Within SG4, cubic Mg6In2N (Fm-3m) (remark: doubtful) is found to have a density of states within about 0.2 eV of the Fermi level of 0.380 states/eV per atom. tetragonal CuPd5As (P4/mmm) was studied in MS-B86bl, where its density of states within about 0.2 eV of the Fermi level equals 0.609 states/eV per atom.